DFT results

Task: estimate the r²SCAN+rVV10 result for SrTa₂F₁₂ (P2/m, no. 10).
Answer: heat of formation -3.67 eV per atom